PBEsol+D3(BJ) predicts that AgCuZnSiSe4 (I-4) has a theoretical bandgap of 0.27 eV.

optB88-vdW gives monoclinic C₄H₉N₅ (C2/c) (-0.5% isotropic strain within the (001) plane) a theoretical bandgap of 4.93 eV.

MS-PBEl gives cubic BaSrTiRuO₆ (F4̄3m) (+3% strain applied along the [111] axis) a theoretical bandgap of 0.00 eV.

HSE06 predicts that monoclinic CsHTe (P2₁/m) has a theoretical bandgap of 3.39 eV.

HSE06 gives rhombohedral Hg₄ZnSe₅ (R3̄m) a theoretical bandgap of 0.00 eV.

HSE06 predicts that Ta3TiV2Pt2 (I4mm) has a theoretical bandgap of 0.00 eV.

r²SCAN gives LiCo2IO6 (R3) (-0.75% biaxial strain in the (10-10) plane) a theoretical bandgap of 0.74 eV.

rVV10 gives tetragonal Ti₂SiSbTe₂ (P4̄m2) a theoretical bandgap of 0.00 eV.